Calculated properties

## polar orthorhombic (Pca21) HfO2 with Mg on 6.25% of the cation sites and W on 6.25% of the cation sites, stress-free, one quasi-random Hf28Mg2W2O64 cell, uniform polarization reversal with the polar and spacer layers swapping roles
HSE06 on r²SCAN+rVV10 geometries results
remark: not checked against measurements; may be too low, as this method's own top may lie elsewhere
polarization switching barrier: 27.5 meV per formula unit

## polar orthorhombic ZrO2 (space group 29) with a cation-site Ce fraction of 12.5%, +2% biaxially strained (001) film, disorder represented by a single Zr28Ce4O64 SQS, concerted polarization flip, polar and spacer layers exchanging roles
HSE06 on r²SCAN+rVV10 geometries results
remark: not checked against measurements; the path passes a structure below both polar states; may be too low, as this method's own top may lie elsewhere
polarization switching barrier: 4.3 meV per formula unit

## polar orthorhombic (Pca21) HfO2 with Na on 6.25% of the cation sites and compensating vacancies on 4.69% of the O sites, stress-free, one quasi-random Hf30Na2O61 cell, uniform polarization reversal through the tetragonal structure
LDA results
remark: not checked against measurements; the tetragonal structure is distorted
polarization switching barrier: 14.6 meV per formula unit
end-point energy difference of the switching path (final minus initial) at fixed dopant arrangement: 8.8 meV per formula unit
Ps = ΔP/2 along the c axis: 38.7 μC cm⁻²

## N,F-codoped polar orthorhombic Hf0.5Zr0.5O2 (Pca2_1) with N on 3.12% and F on 3.12% of the anion sites, zero external stress, single Hf16Zr16O60N2F2 SQS cell, concerted ferroelectric switching via tetragonal geometry
HSE06 on r²SCAN+rVV10 geometries results
remark: not checked against measurements
polarization switching barrier: 64.0 meV per formula unit

## polar Pca2₁ phase of ZrO2 with 6.25 cat.% La and H on 3.12% of anion sites, zero pressure, single Zr30La2O62H2 SQS realization, lowest switching path found with all atoms free to move independently, 32 f.u.
GGA-PBEsol results
remark: not checked against measurements
polarization switching barrier: 37.1 meV per formula unit

## Y-doped wurtzite AlN with Y on 33.3% of cation sites, 0% biaxially strained (0001) film, disorder represented by a single Al32Y16N48 SQS, concerted polarization flip through the flat-layered hexagonal structure
LDA results
remark: not checked against measurements
polarization switching barrier: 305.2 meV per formula unit
end-point energy difference of the switching path (final minus initial) at fixed dopant arrangement: 1.1 meV per formula unit

## polar orthorhombic (Pca21) ZrO2 with La on 6.25% of the cation sites and W on 3.12% of the cation sites, stress-free, one quasi-random Zr29La2WO64 cell, uniform polarization reversal through the tetragonal structure
LDA results
remark: not checked against measurements
polarization switching barrier: 23.5 meV per formula unit
end-point energy difference of the switching path (final minus initial) at fixed dopant arrangement: -9.5 meV per formula unit
Ps = ΔP/2 along the c axis: 53.5 μC cm⁻²

## polar orthorhombic HfO2 (space group 29) with a cation-site Ti fraction of 12.5%, (111)-oriented film at 0% epitaxial strain, biaxial, one Hf28Ti4O64 special quasirandom structure, uniform switching through the t-phase
r²SCAN+rVV10 results
remark: not checked against measurements; the tetragonal structure is distorted
polarization switching barrier: 65.6 meV per formula unit
end-point energy difference of the switching path (final minus initial) at fixed dopant arrangement: 2.4 meV per formula unit
Ps = ΔP/2 along the c axis: 54.5 μC cm⁻²
out-of-plane spontaneous polarization: 31.8 μC cm⁻²

## polar orthorhombic HfO2 (space group 29) with a cation-site Ce fraction of 12.5%, (111) film under 0% biaxial strain, one quasirandom Hf28Ce4O64 supercell, lowest of the unconstrained polarization-reversal paths found, 32 f.u. reversed
r²SCAN results
remark: not checked against measurements
polarization switching barrier: 55.6 meV per formula unit

## wurtzite GaN with Be on 16.7% of the cation sites and Si on 16.7% of the cation sites, stress-free, one quasi-random Ga32Be8Si8N48 cell, lowest unconstrained path found for polarization reversal in 48 formula units
HSE06 on r²SCAN+rVV10 geometries results
remark: not checked against measurements
polarization switching barrier: 96.3 meV per formula unit

## ZrO2:Sr (Pca2₁, 6.25% cation-site substitution, 3.12% of O sites vacant for charge balance), (001) thin film, in-plane biaxial strain +2%, one Zr30Sr2O62 quasirandom supercell, homogeneous ferroelectric switching along the Pbcm path in which O²⁻ penetrates the cation planes
HSE06 on r²SCAN+rVV10 geometries results
remark: not checked against measurements
polarization switching barrier: 156.9 meV per formula unit

## w-ZnO with 4.17% Ce and 4.17% compensating vacancies on the cation sublattice, zero pressure, single Zn44Ce2O48 SQS realization, lowest switching path found with all atoms free to move independently, 48 f.u.
r²SCAN results
remark: not checked against measurements
polarization switching barrier: 55.3 meV per formula unit